Computed values

crystal & space group & case & functional & result & expt. \\
\hline
rhombohedral Mn$_{3}$CoLi$_{2}$O$_{8}$ & R3m, rhombohedral & under biaxial strain of +1% in the (0001) plane & GGA-PBEsol & volume 9.5 Å³/atom & - \\
wurtzite AlN & P63mc & -0.8% uniaxial strain along [11-20] & HSE06@PBE & calculated smallest direct gap 5.600 eV & unstrained AlN (wurtzite, P63mc): band gap 6.2 eV (300 K, direct) \\
rhombohedral FeMgO$_{3}$ & R$\bar{3}$, rhombohedral & uniaxially strained by +1% along [0001] & GGA-PBEsol & volume 9.5 Å³/atom & - \\
Tl4V2O7 & P-3m1 & +2% uniaxial strain along [1-100] & GGA-PBE & hole mass (harmonic mean over directions) 0.715 m_e; energy relative to the unstrained cell 0.332 meV/atom; uniaxial stress, positive in tension 0.254 GPa & - \\
trigonal Co$_{4}$NbTa & P$\bar{3}$m1, trigonal & under biaxial strain of -2% in the (0001) plane & GGA-PBE & net magnetic moment 0.00 μB/atom & - \\
trigonal HfSi$_{3}$C$_{4}$ & P3m1, trigonal & - & GGA-PBEsol & formation energy -0.11 eV/atom & - \\
orthorhombic Sn$_{2}$InAg$_{5}$ & Pmm2, orthorhombic & - & GGA-PBE & density of states within about 0.2 eV of the Fermi level 0.289 states/eV per atom & - \\
BiAuPdSn & P3m1 & - & PET-MAD-S 1.6 (machine-learned potential) & elastic constant C44 16.70 GPa; Poisson's ratio (Hill average) 0.415; longitudinal speed of sound in a polycrystal 2.894 km/s; transverse speed of sound in a polycrystal 1.105 km/s; elastic Debye temperature 131.3 K & - \\